{"compound": "W2TeSe2S", "space_group": "P3m1", "method": "r2SCAN+rVV10", "K/μ": 1.38, "longitudinal sound velocity vL [km s⁻¹]": 3.38, "transverse speed of sound [km s⁻¹]": 2.05, "mean sound speed [km s⁻¹]": 2.27, "Debye temperature TD [K]": 244, "κ_min [W/(m·K)]": 0.55}
{"compound": "V2Si", "space_group": "Pnma", "method": "DFT-r2SCAN", "remark": "metallic, and in good metals electrons carry most of the heat", "K/μ": 1.23, "longitudinal sound velocity vL [km s⁻¹]": 7.41, "transverse speed of sound [km s⁻¹]": 4.63, "mean sound speed [km s⁻¹]": 5.10, "Debye temperature TD [K]": 641, "κ_min [W/(m·K)]": 1.7}